First-principles data

At the r²SCAN level, the (Pt_Si + Ge_Si) complex in diamond cubic silicon (N↑ − N↓ equivalent to 0 μB at q = +2 and 1 μB at q = +1) (remark: the pair isn't bound at some charges; one charge would lose its carrier to a band) shows a ΔQ (+2/+1) of 2.00 amu^½ Å and a max. atomic displacement, +2/+1 of 0.10 Å.
At the HSE level, Ga on Al's site next to interstitial H in α-Al2O3 (R-3c) (net spin 1 μB at charge -2 and 0 μB at charge -3, in a metastable form at charge -2) (remark: it has rearranged away from the named sites; the pair isn't bound at some charges) shows a ΔQ (-2/-3) of 2.04 amu^½ Å and a max. atomic displacement, -2/-3 of 0.25 Å.
According to r²SCAN, the (V_N + Hf_Al) complex in w-aluminum nitride (N↑ − N↓ equivalent to 1 μB at q = +3 and 0 μB at q = +2) (remark: the pair isn't bound at some charges; one charge would lose its carrier to a band) has a ΔQ (+3/+2) of 3.05 amu^½ Å and a max. atomic displacement, +3/+2 of 0.48 Å.
At the HISS level, the (P_C + Mg_Si) complex in 4H-silicon carbide (on the quasi-cubic site of C and the quasi-cubic site of Si, net spin 3 μB at charge +2 and 2 μB at charge +1) (remark: the spin is unsure) shows a ΔQ (+2/+1) of 0.97 amu^½ Å and a max. atomic displacement, +2/+1 of 0.08 Å.
At the HSE level, hydrogen interstitial close to the amorphous HfO2/amorphous SiO2 interface (on the a-HfO2 side, 0.1 Å from interface 1, bonds: 1 O at charge +1, 1 Si at charge -1) (remark: one site in one model; a metastable level; includes a wider rearrangement of the stack; the H stays a proton, with its electrons on the stack's own atoms; not converged with the cell's size; this method missed its lab check; includes rebonding) shows a ΔQ (0/-1) of 22.9 amu^½ Å.
According to HISS, Al on Si's site next to As on Si's site in alpha-quartz SiO2 (P3221) (net spin 1 μB at charge +1 and 0 μB at charge 0) has a ΔQ (+1/0) of 2.15 amu^½ Å and a max. atomic displacement, +1/0 of 0.17 Å.
At the HSE level, the (O_i + W_In) complex in IGZO (P2/m, monoclinic) (cation-ordered structure, In site coordinated by 6 O, average distance 2.19 Å, total magnetic moment 0 μB for q = +3 and 1 μB for q = +2, metastable configuration for q = +3) (remark: one charge is never the lowest (negative U)) shows a ΔQ (+3/+2) of 5.75 amu^½ Å and a max. atomic displacement, +3/+2 of 0.53 Å.
According to HSE, Cl on S's site in 2H-MoS2 (P63/mmc) (net spin 0 μB at charge +1 and 1 μB at charge 0) has a ΔQ (+1/0) of 1.87 amu^½ Å and a max. atomic displacement, +1/0 of 0.18 Å.
At the HSE level, the (V_N + Al_Ga) complex in wurtzite gallium(III) nitride (P63mc, hexagonal) (N↑ − N↓ equivalent to 0 μB at q = +3 and 1 μB at q = +2) (remark: one charge is never the lowest (negative U); the pair isn't bound at some charges) shows a ΔQ (+3/+2) of 3.94 amu^½ Å and a max. atomic displacement, +3/+2 of 0.32 Å.
According to DD-r²SCAN, the C_O defect in hafnia (Pca21, orthorhombic) (O site, CN = 4 (Hf), d_avg = 2.18 Å, M = 1 μB (q = +3), 0 μB (q = +2)) (remark: it has rearranged away from the named sites) has a ΔQ (+3/+2) of 2.95 amu^½ Å and a max. atomic displacement, +3/+2 of 0.17 Å.
According to r²SCAN, the Te_O defect in bixbyite indium(III) oxide (spin-polarized, total moment 1 μB at charge state +3 and 0 μB at charge state +2, not the lowest-energy structure but a metastable one at charge state +2) (remark: it has rearranged away from the named sites; one charge is never the lowest (negative U)) has a ΔQ (+3/+2) of 4.75 amu^½ Å and a max. atomic displacement, +3/+2 of 0.37 Å.
At the DD-r²SCAN level, the (V_Si + P_Ge) complex in zincblende SiGe (F-43m, cubic) (ordered compound, not a random alloy, M_tot(q = -1) = 2 μB, M_tot(q = -2) = 1 μB) (remark: the spin is unsure) shows a ΔQ (-1/-2) of 2.57 amu^½ Å and a max. atomic displacement, -1/-2 of 0.14 Å.
According to HISS, the Sc_C defect in cubic diamond (carbon) (N↑ − N↓ equivalent to 0 μB at q = +1 and 1 μB at q = 0) (remark: the spin is unsure; may be a broken-symmetry spin state) has a ΔQ (+1/0) of 2.55 amu^½ Å and a max. atomic displacement, +1/0 of 0.34 Å.
At the HSE level, interstitial H near the interface of Si3N4 on Si(111) (5.8 Å into the Si from interface 1, bonded to 2 Si at charge +1, bonded to 1 Si at charge -1) (remark: one site in one model; this method missed its lab check; includes rebonding) shows a ΔQ (+1/-1) of 4.7 amu^½ Å.
According to HSE, an ordinary Ge-Ge bond near the interface between GeO2 and Ge(001) (model 2) (0.3 Å into the Ge from interface 1, at a site bonded to 3 Ge + 1 O) (remark: one site in one model; one charge is only metastable; this method missed its lab check; includes rebonding) has a ΔQ (+2/0) of 13.2 amu^½ Å.
At the r²SCAN level, Si on Hf's site next to a vacancy of O in HfZrO4 (Pc) (on the O site with 2 Hf + 1 Zr neighbours at a mean 2.11 Å, net spin 1 μB at charge +1 and 0 μB at charge 0, in a metastable form at charge +1) (remark: it has rearranged away from the named sites; one charge is never the lowest (negative U)) shows a ΔQ (+1/0) of 3.29 amu^½ Å and a max. atomic displacement, +1/0 of 0.31 Å.
At the r²SCAN level, Hf on Si's site next to interstitial O in beta-Si3N4 (P63/m) (net spin 0 μB at charge 0 and 1 μB at charge -1) (remark: one charge is never the lowest (negative U)) shows a ΔQ (0/-1) of 4.72 amu^½ Å and a max. atomic displacement, 0/-1 of 0.73 Å.
According to HSE, a vacant As site close to the coherent, pseudomorphic In0.5Ga0.5As/InP(001) interface (9.6 Å from interface 2 on the In0.5Ga0.5As side, at a site with 2 Ga and 2 In nearest neighbours) (remark: one site in one model; one charge is only metastable; the defect moves or rebonds away from this site; not converged with the cell's size; this method missed its lab check; includes rebonding) has a ΔQ (-1/-3) of 12.6 amu^½ Å.